| Crystal | Case | Method | Remark | Lowest-formation-energy charge state with the Fermi level at the valence band edge of 4H-SiC [e] | Defect charge state with the Fermi level at the conduction band edge of 4H-SiC [e] |
|---|---|---|---|---|---|
| substitutional B at the C site near the interface between SiO₂ and the polar faces of 4H-SiC | 1.3 Å into the 4H-SiC from interface 1, the Si face, (0001), of 4H-SiC against SiO2 | r2SCAN | one site in one model; shallow levels aren't counted | 0.00 | -1 |